Formula  Space group  Case  Functional  Remark  Result
HgBr  I4/mmm, No. 139  +1.6% uniaxial strain along [100], other dimensions held  r²SCAN+D3(BJ)  doubtful  directional harmonic mean hole mass ⟨1/mh*⟩⁻¹ 0.760 m₀
Cs₂PdF₆  Fm-3m, No. 225  -  SCAN  -  directional harmonic mean hole mass ⟨1/mh*⟩⁻¹ 5.180 m₀
ordered Ta₀.₂₅Nb₀.₇₅N  C2, No. 5  +2.25% shear strain between [100] and [001]  PBE  doubtful: the k-points may have missed a band edge, or a crossing of bands  directional harmonic mean hole mass ⟨1/mh*⟩⁻¹ 0.810 m₀
BN  F-43m  at 3 GPa  MS2  -  directional harmonic mean hole mass ⟨1/mh*⟩⁻¹ 0.522 m₀
ZrPtS₄  P2/m, No. 10  -3% biaxial strain in the (100) plane  LDA  doubtful: the gap is so narrow that the bands may be inverted  directional harmonic mean hole mass ⟨1/mh*⟩⁻¹ 0.471 m₀
Pd₃P₂S₈  P-3m1, No. 164  -1.5% uniaxial strain along [1-100]  rev-vdW-DF2  -  directional harmonic mean hole mass ⟨1/mh*⟩⁻¹ 1.210 m₀; E(ε) − E(0) 0.312 meV atom⁻¹; uniaxial tensile stress (negative in compression) -0.302 GPa
SnSi4C5  R3m  +0.5% biaxial strain in the (0001) plane  GFN1-xTB (tight binding)  -  directional harmonic mean hole mass ⟨1/mh*⟩⁻¹ 1.177 m₀; E(ε) − E(0) 0.874 meV atom⁻¹; mean in-plane stress (negative in compression) 2.392 GPa
ordered Cd₀.₅Zn₀.₅S  P3m1, No. 156  -  PBE  -  directional harmonic mean hole mass ⟨1/mh*⟩⁻¹ 0.417 m₀